- Zr2Te (C2/m), (001) surface: RPBE RPBE-calculated hydrogen adsorption energy ΔE_H* -0.74 eV, RPBE adsorption energy of OH -1.38 eV, E_ads(H) − E_ads(OH) (RPBE) 0.64 eV
- Mg4Rh3Zn(112) slab (I4/mmm, no. 139): BEEF-vdW, on RPBE's structures BEEF-vdW-computed energy of adsorption for OH -1.47 eV, energy of adsorption Ead of chlorine at the BEEF-vdW level -2.00 eV, ΔE_Cl* − ΔE_OH* (BEEF-vdW) -0.53 eV